DFT results

monoclinic hafnium dioxide, Os-for-Hf substitution (Os_{Hf}), net spin 1 μB at charge -3 and 0 μB at charge -4, in a metastable form at charge -3
functional: DD-r²SCAN
remark: one charge is never the lowest (negative U); such barriers missed their lab check, and real ones can be far lower
classical barrier to electron trapping by the defect in charge state -3, from configuration-coordinate curves: 0.16 eV
Eb (Marcus), electron capture, q = -3: 0.15 eV

beta-trisilicon tetranitride [P63/m], interstitial Pt (Pt_{i}), net spin 1 μB at charge -1 and 0 μB at charge -2
functional: HISS
remark: one charge is never the lowest (negative U); such barriers missed their lab check, and real ones can be far lower
classical barrier to electron trapping by the defect in charge state -1, from configuration-coordinate curves: 0.19 eV
Eb (Marcus), electron capture, q = -1: 0.20 eV

indium gallium zinc oxide [P2/m], O interstitial (O_{i}), with its cations ordered, net spin 1 μB at charge -1 and 0 μB at charge -2
functional: HISS
remark: one charge is never the lowest (negative U); from an extrapolated curve; such barriers missed their lab check, and real ones can be far lower
classical barrier for hole capture at charge state -2 (configuration-coordinate diagram): 0.75 eV

4H-carborundum, H–P defect pair (H_{i}–P_{Si}), on the quasi-cubic site of Si, net spin 0 μB at charge +2 and 1 μB at charge +1, in a metastable form at charge +1
functional: HISS
remark: one charge is never the lowest (negative U); it has rearranged away from the named sites; the pair isn't bound at some charges; one vibration describes it poorly; from an extrapolated curve; such barriers missed their lab check, and real ones can be far lower
classical barrier to electron trapping by the defect in charge state +2, from configuration-coordinate curves: 0.00 eV
Eb (Marcus), electron capture, q = +2: 0.01 eV
Marcus-theory energy barrier to hole capture, initial charge +1: 0.65 eV

elemental silicon, Au at a substitutional site (Au_{Si}), net spin 1 μB at charge 0 and 0 μB at charge -1
functional: DD-r²SCAN
remark: the spin is unsure; the carrier changes its orbital on the way; from an extrapolated curve; such barriers missed their lab check, and real ones can be far lower
classical barrier to electron trapping by the defect in charge state 0, from configuration-coordinate curves: 0.39 eV
classical barrier for hole capture at charge state -1 (configuration-coordinate diagram): 0.47 eV

wurtzite GaN [P63mc], Ge on N's site, net spin 3 μB at charge +2 and 2 μB at charge +1, in a metastable form at charge +1
functional: HSE
remark: the carrier changes its orbital on the way; from an extrapolated curve; such barriers missed their lab check, and real ones can be far lower
classical barrier to electron trapping by the defect in charge state +2, from configuration-coordinate curves: 1.21 eV

α-quartz SiO2 [P3221], Mg on Si's site next to interstitial H, net spin 1 μB at charge 0 and 0 μB at charge -1
functional: DD-r²SCAN
remark: from an extrapolated curve; such barriers missed their lab check, and real ones can be far lower
classical barrier for hole capture at charge state -1 (configuration-coordinate diagram): 0.97 eV

beta-gallia [C2/m], vacant O site (Va_{O}), on the O site with 3 Ga neighbours at a mean 1.87 Å, net spin 1 μB at charge +1 and 0 μB at charge 0, in a metastable form at charge +1
functional: DD-r²SCAN
remark: one charge is never the lowest (negative U); the host also self-traps holes; such barriers missed their lab check, and real ones can be far lower
classical barrier for hole capture at charge state 0 (configuration-coordinate diagram): 0.54 eV
Marcus-theory energy barrier to hole capture, initial charge 0: 0.33 eV